compound	case	method	remark	result
a-Ta2O5 with a surface OH coverage of 4.7 per nm²	tetrakis(dimethylamido)hafnium adsorbed, surface cell area 1.27 nm²	transition-state theory on r2SCAN+rVV10	not checked against measurements; one patch of a glass that a learned potential made; the slab has a lower form	Arrhenius activation energy of molecular desorption (250 °C) 2.06 eV; log10 of the prefactor of molecular desorption in s⁻¹ (250 °C) 22.9; log10 of the rate constant of molecular desorption in s⁻¹ (150 °C) -1.7; log10 of the rate constant of molecular desorption in s⁻¹ (250 °C) 3.0; log10 of the rate constant of molecular desorption in s⁻¹ (350 °C) 6.2; log10 of the rate constant of molecular desorption in s⁻¹ (450 °C) 8.5
O_i defect in amorphous In-Ga oxide, cation ratio In:Ga = 1:2	at a site where it rests at charge 0 as a peroxide ion, with O bonded to Ga at 1.82 Å, and O bonded to Ga at 1.81 Å, Ga at 2.22 Å, Fermi level at the conduction band minimum, against ½O2	DD-PBE0	a learned potential made the glass; not checked against measurements, and a related check on crystals missed; one site in one model	formation energy (charge 0) 1.20 eV
gaseous Ga(O2CH)2	name: bis(formato)gallium	binary-encounter-Bethe (BEB) theory on Hartree-Fock orbitals with an ωB97M-V threshold	not checked against measurements	peak total electron-impact ionization cross section 11.1 Å²; electron energy at the peak of the ionization cross section 98 eV
the gas-phase dissociative ionization e⁻ + SbF2Cl → SbFCl + F⁺ + 2 e⁻	-	PBE0-D3(BJ)//ωB97X-D3(BJ)	not checked against measurements	thermochemical threshold energy at 0 K 22.08 eV
P substituting for Ti at the coincidence interface of C54 TiSi2(001) with Ti-terminated TiN(111)	one solute in every 1.38 nm², 7:19 surface cells coincident, 4.2° twist, TiN lattice strained by -3.1% and -3.6%, axes ordered from a (shortest) to c (longest)	r²SCAN	this method missed its lab check; an idealized interface, with no sites tried inside the TiN; the host has moments that may be an artifact; the interface was relaxed in a higher electronic state; the conductor would break within itself first	Rice-Wang change in the work of separation per solute atom (negative if embrittling) (solute on the TiSi2 fracture surface) -1.18 eV; change in the work of separation per area (solute on the TiSi2 fracture surface) -0.14 J/m²
the reaction HCl* → Cl* + H* on Mo(110) precovered with 8.0 N per nm²	1.12 nm² cell	r2SCAN+rVV10//rev-vdW-DF2	the same calculation in rev-vdW-DF2 missed its lab check on clean surfaces' barriers	reverse activation barrier from the separately adsorbed products 1.84 eV
amorphous GaZnO_x (Ga/Zn = 1/2)	O atom (of those within 4 Å) whose 1s level changes most at an O vacancy (charge +2)	r2SCAN ΔSCF	not checked against measurements; a learned potential made the glass; without the cell's charged background, about 0.2 eV higher per unit of positive charge; most sites include a lasting rearrangement of the glass	core-level O 1s binding-energy shift (relative to its element's mean in the defect-free film, mean over 7 sites) 0.52 eV; core-level O 1s binding-energy shift (relative to its element's mean in the defect-free film, lowest of 7 sites) -0.04 eV; core-level O 1s binding-energy shift (relative to its element's mean in the defect-free film, highest of 7 sites) 1.25 eV
H⁻ + HfF3⁺ ion-pair channel of gas-phase HfHF3 under electron impact	-	B2GP-PLYP-D3(BJ)//ωB97X-D3(BJ)	not checked against measurements	thermochemical threshold energy at 0 K 10.87 eV